DFT results

crystal; symmetry; case; method; remark; surface energy [J m-2]
LaZrTe3; C2/m, monoclinic; (110) facet, thickness t = 7.8 Å; N12; doubtful: it includes the strain energy of another functional's geometry; 0.46
MgCoGa2; P21/c; (010) surface, 10.7 Å film; TM; doubtful: it includes the strain energy of another functional's geometry; 1.88
In5GaP6; C2; (100) surface, 12.3 Å film; hybrid DFT (HSE06); -; 0.69
Sc2Zr2N3; C2/m, monoclinic; (001) facet, thickness t = 5.4 Å; r2SCAN+SOC; doubtful: it includes the strain energy of another functional's geometry; 2.11
Pd2NiAu3Sn6; C2/m, monoclinic; (110) facet, thickness t = 8.1 Å; MACE-MPA-0 (machine-learned potential); -; 0.71
NaBTiO4; I-4, tetragonal; (100) facet, thickness t = 4.9 Å; DFT (PBEsol); -; 0.49
Ir3B2; Fdd2, orthorhombic; (010) facet, thickness t = 6.0 Å; hybrid DFT (HSE06); doubtful: it includes the strain energy of another functional's geometry; 2.97
ordered Cd0.5Zn0.5S0.5Se0.5; Pm, monoclinic; (010) facet, thickness t = 10.1 Å; DFT (PBEsol); -; 0.33
Ti2GaC MAX phase; -; (11-20) facet, thickness t = 6.1 Å; hybrid DFT (HSE06); doubtful: it includes the strain energy of another functional's geometry; 2.58
Ta2Mn; I4/mmm, tetragonal; (001) facet, thickness t = 19.3 Å; r2SCAN+rVV10; -; 3.67
Pb3SnS2Se2; P4/mmm; (110) surface, 11.9 Å film; PET-OMat-S (machine-learned potential); -; 0.10
RuSeTe; P21/c; (010) surface, 12.3 Å film; LAK; doubtful: it includes the strain energy of another functional's geometry; 0.84